First-principles data

Formula & Space group & Case & Functional & Remark & Result \\
\hline
magnesium oxide (MgO) & - & complex of a B substitutional on Mg and a Mg monovacancy ($\mathrm{B_{Mg}}$–$\mathrm{V_{Mg}}$), charge -1, atom: Mg with 6 O at 2.02 to 2.53 Å, 3.9 Å from the defect & HSE06 ΔSCF on r2SCAN geometries & such values missed their lab check, which had only other elements; the frozen core may make Mg's shifts 10 to 20% too large & ΔBE(Mg 2p) vs. defect-free bulk 0.20 eV \\
monoclinic zirconia & P2$_1$/c & complex of a Mg substitutional on Zr and a Ta substitutional on Zr ($\mathrm{Mg_{Zr}}$–$\mathrm{Ta_{Zr}}$), charge -1, atom: Mg with 7 O at 2.01 to 2.61 Å, part of the defect & PBEsol ΔSCF on r2SCAN geometries & such values missed their lab check, which had only other elements; the frozen core may make Mg's shifts 10 to 20% too large & Mg 2p binding energy minus that of magnesium substituting for zirconium in charge state -2 0.14 eV \\
gallium phosphide (GaP) & - & complex of a Mg substitutional on Ga and a N substitutional on P ($\mathrm{Mg_{Ga}}$–$\mathrm{N_{P}}$), charge -1, atom: Mg with 1 N at 2.11 Å and 3 P at 2.52 Å, part of the defect & HSE06 ΔSCF on r2SCAN geometries & such values missed their lab check, which had only other elements; one k-point can split like atoms by about 0.3 eV; the frozen core may make Mg's shifts 10 to 20% too large & Mg 2p binding energy minus that of magnesium substituting for gallium in charge state -1 0.56 eV \\
monoclinic hafnium oxide & P2$_1$/c & complex of a Mg substitutional on Hf and a S substitutional on O ($\mathrm{Mg_{Hf}}$–$\mathrm{S_{O}}$), charge 0, on the O site with 3 Hf at 2.04 to 2.14 Å, atom: Mg with 6 O at 1.96 to 2.39 Å and 1 S at 2.66 Å, part of the defect & PBEsol ΔSCF on r2SCAN geometries & such values missed their lab check, which had only other elements; the frozen core may make Mg's shifts 10 to 20% too large & Mg 2p binding energy minus that of magnesium substituting for hafnium in charge state -2 0.74 eV \\
gallium arsenide (GaAs) & - & complex of a Mg substitutional on Ga and a Si substitutional on Ga ($\mathrm{Mg_{Ga}}$–$\mathrm{Si_{Ga}}$), charge 0, atom: Mg with 4 As at 2.53 to 2.57 Å, part of the defect & HSE06 ΔSCF on r2SCAN geometries & such values missed their lab check, which had only other elements; one k-point can split like atoms by about 0.3 eV; the frozen core may make Mg's shifts 10 to 20% too large & Mg 2p binding energy minus that of magnesium substituting for gallium in charge state -1 0.31 eV \\
4H-silicon carbide & P6$_3$mc & complex of a Mg substitutional on Si and a S substitutional on C ($\mathrm{Mg_{Si}}$–$\mathrm{S_{C}}$), 4H polytype, charge 0, on the Si site with 4 C at 1.88 to 1.89 Å and the C site with 4 Si at 1.89 Å, atom: Mg with 4 C at 2.03 to 2.60 Å and 1 S at 2.34 Å, part of the defect & HSE06 ΔSCF on r2SCAN geometries & such values missed their lab check, which had only other elements; the frozen core may make Mg's shifts 10 to 20% too large & Mg 2p binding energy minus that of magnesium substituting for silicon in charge state -2 1.19 eV \\
indium phosphide (InP) & - & complex of a Mg substitutional on In and P on the In site ($\mathrm{Mg_{In}}$–$\mathrm{P_{In}}$), charge -1, atom: Mg with 4 P at 2.49 to 2.59 Å, part of the defect & r2SCAN ΔSCF & such values missed their lab check, which had only other elements; one k-point can split like atoms by about 0.3 eV; the frozen core may make Mg's shifts 10 to 20% too large & Mg 2p binding energy minus that of magnesium substituting for indium in charge state -1 0.27 eV; initial-state term of ΔE$_B$(Mg 2p) (reference: Mg on the In site, defect charge -1) 0.29 eV; core-hole screening contribution to the Mg 2p binding-energy shift with respect to substitutional Mg_In with charge -1 -0.02 eV \\
cubic diamond (carbon) & - & complex of a substitutional As impurity and a substitutional Mg impurity ($\mathrm{As_{C}}$–$\mathrm{Mg_{C}}$), charge -1, atom: Mg with 9 C at 1.82 to 2.25 Å and 1 As at 2.16 Å, part of the defect & r2SCAN ΔSCF & such values missed their lab check, which had only other elements; one k-point can split like atoms by about 0.3 eV; the frozen core may make Mg's shifts 10 to 20% too large & Mg 2p binding energy minus that of magnesium substituting for carbon in charge state -2 2.64 eV; initial-state term of ΔE$_B$(Mg 2p) (reference: Mg on the C site, defect charge -2) 2.58 eV; core-hole screening contribution to the Mg 2p binding-energy shift with respect to substitutional Mg_C with charge -2 0.06 eV \\